Calculated properties

With r2SCAN+rVV10, we obtain for the (010) surface of TiSi in Cmmm (6.2 Å film) a N(E) within ~0.2 eV of EF of 0.702 states/eV per atom. With r2SCAN, we obtain for monoclinic ordered Hf0.5Zr0.5Cl4 in P2, monoclinic (remark: doubtful) a hole eff. mass (directional harmonic avg.) of 1.879 m₀. With LDA, we obtain for orthorhombic CoB in Pnma, orthorhombic (remark: doubtful: it includes the strain energy of another functional's geometry) an enthalpy of formation of -0.52 eV/atom. Calculations on a monoclinic AlNbO4(100) slab (film thickness 17.4 Å) with PBEsol yield an electron affinity χ of 4.50 eV. With PBEsol, we obtain for a monoclinic PdNiSi2(001) slab in P21/m, monoclinic (film thickness 11.7 Å) a surface formation energy of 1.93 J m⁻². Calculations on hexagonal ZrWN2 in P-6m2, hexagonal with PBEsol yield an a of 3.641 Å and a unit-cell edge length c of 4.379 Å. Calculations on indium replacing germanium (site 2 of 2) in monoclinic ordered Ge0.75Si0.25O2 in C2, monoclinic (site fraction 1/6) with PBEsol yield a substitution energy E_sub of 3.53 eV. With LDA, we obtain for the (100) surface of WMoSi4 in C2/m (11.7 Å film) a work function φ of 4.61 eV.